First-principles data

L12 Fe3Pt (Pm-3m) by r²SCAN (remark: has imaginary modes) => most imaginary phonon frequency -131 cm-1, highest phonon frequency 288 cm-1